formula & system & theory & remark & quadrupole coupling C_Q of ¹⁷O [MHz] \\
\hline
low-density a-InGaZnO4 (ρ = 4.75 g/cm³) & O atom (bonded to 2 Ga and 2 Zn; 3.78 Å from the defect) at interstitial H (charge +1; as a hydroxyl; nearest metals Ga at 2.4 Å, Ga at 2.6 Å, Zn at 2.7 Å, Zn at 2.9 Å and In at 3.2 Å) & LAK on r²SCAN geometries & such values missed their lab check; a learned potential made the glass & -2.92 \\